Ta4CN3 (P-3m1) / GGA-PBEsol / average volume per atom 10.7 A^3/atom
V2CrMnSi (P212121) / r²SCAN / average volume per atom 13.2 A^3/atom
niobium oxide diiodide (C2) / r²SCAN+D4 / crystallographic density D_x 5.44 g/cm³ / E_hull (compound itself excluded from the hull) -38 meV atom⁻¹
FePtAl2 (P4/mmm), (100) surface / r²SCAN / E_surf 1.78 J/m^2
Li2CuTiO4 (C2/m) / r²SCAN+U / largest atomic magnetic moment 0.68 μ_B / μ_0M_s 0.00 T / energy advantage of parallel spin alignment over the best alternative arrangement -2 meV per magnetic atom
MgGeN2 (Pca21) / r²SCAN / compression modulus 163 GPa
Y2Rh (Fm-3m) / r²SCAN / crystallographic density D_x 5.95 g/cm³ / E_hull (compound itself excluded from the hull) 98 meV atom⁻¹ / atomisation energy per atom 5.13 eV per atom / total DOS at the Fermi energy 1.04 per eV per atom
Mg2HfB6 (P6/mmm) / phonons alone in r²SCAN, at 300 K / mean free path of conduction electrons at 300 K with the r2SCAN meta-GGA 14.2 nm
Tl2Ca2Pb2Mg3Ge4Se16 (I-42d) / HSE06 / magnetic moment per atom 0.00 Bohr magnetons per atom
MgAl3GeN5 (P21) / GGA-PBEsol / shear modulus 104 GPa / Young's modulus 262 GPa
Na3LaB2S6 (P21/c) / HSE06 / magnetic moment per atom 0.00 Bohr magnetons per atom
LiSr2ScB4O10 (P21/c) / r²SCAN / shear modulus 43 GPa / Young's modulus 111 GPa
W2Be2C3 (P63/mmc) / r²SCAN / crystallographic density D_x 11.46 g/cm³ / E_hull (compound itself excluded from the hull) 11 meV atom⁻¹ / atomisation energy per atom 6.84 eV per atom / total DOS at the Fermi energy 0.07 per eV per atom
HfTiSi2Te2 (P4mm) / r²SCAN+D4 / shear modulus 39 GPa / Young's modulus 92 GPa
ScTa3S6 (P6322) / HSE06 / calculated energy band gap 0.61 eV
wurtzite AlN (P63mc) / evGW0 from r²SCAN / evGW0 direct band gap 6.60 eV [experiment: band gap 6.2 eV (2H, 300 K)]
AlB2-type ZrB2 (P6/mmm), (11-20) surface / r²SCAN / work function 4.02 eV [experiment: ZrB2 (P6/mmm): work function 3.7 eV (probably effective work function, thermionic emission)]
Li2BC9 (Amm2) / r²SCAN / compression modulus 155 GPa
Mg6ZnC3 (Ia-3) / r²SCAN / formation energy per atom 0.45 eV per atom
W2OsIr (Pmm2) / r²SCAN / TDDFT reflectance at 58.4 nm 42.4 % / TDDFT reflectance at 30.4 nm 0.85 % / TD-DFT optical penetration depth δ_p at λ = 58.4 nm 4.2 nm / TD-DFT optical penetration depth δ_p at λ = 30.4 nm 14.0 nm
TiV2B4 (Immm) / r²SCAN / compression modulus 277 GPa
PbPt2Te3 (P-3m1), (0001) surface / r²SCAN+rVV10 / work function 3.99 eV
KSr2V4Si2N11 (P4bm) / at 0 K, r²SCAN / largest clamped electro-optic coefficient 6.19 pm/V / max. n³r^S 119.6 pm/V / clamped (n³r/ε)_max with ε along the field 7.30 pm/V
Cu2Se3 (Fdd2), (101) face / r²SCAN+rVV10 (remark: perhaps lowered by a distortion) / E_surf 0.24 J/m^2